Within r2SCAN+rVV10 + SOC, the C adatom defect in free-standing monolayer MoTe2 (2H phase) (remark: the same atoms are lower as another defect; such values missed their lab check) is found to have a transition level above valence band (0/-2) of 1.58 eV, a transition level below conduction band (0/-2) of -0.55 eV and a transition level relative to the vacuum level (0/-2) of -3.36 eV.
A Ba_Zn center in ZnInGaO4 in R3m was studied in r2SCAN with HSE06 band edges + a polaron self-interaction correction (remark: the host's gap may be too narrow), where its transition level above valence band (+1/0) equals 0.41 eV and its transition level below conduction band (+1/0) equals 2.62 eV.